First-principles data

Q: What does r²SCAN+rVV10 give for a (10-16)-oriented ordered W$_{0.5}$Mo$_{0.5}$Se$_{0.5}$S$_{1.5}$ surface (space group P3m1) (remark: may be polar)?
A: The surface formation energy is 1.3 J/m2.

Task: estimate the HSE06 with spin-orbit coupling result for LaBi$_{2}$Te$_{4}$I (space group P3m1).
Answer: uniaxial spin fraction at the CB edge (HSE06) 50 %, conduction-band-edge spin splitting calculated with HSE06 0.000 meV, HSE06 band gap including spin-orbit coupling 0.26 eV, spin splitting at the top of the valence band with the HSE06 hybrid functional 58 meV, Rashba spin-orbit coupling parameter at the bottom of the conduction band in HSE06 0.24 eV Å and HSE06-calculated overall uniaxial share of spin polarisation at the conduction band edge 50 %

Q: What does DD-RSH-CAM with spin-orbit coupling give for Mg$_{2}$ThSiN$_{4}$ (space group P3$_{1}$21)?
A: The calculated band gap is 3.9 eV.

Q: What does Meep, on r²SCAN with the gap of HSE06 give for tetragonal Ag3YOIBr3 (space group P4/nmm)?
A: The WGP extinction ratio at 193 nm is 45.1 dB and the wire-grid transmittance T at λ = 193 nm is 28 %.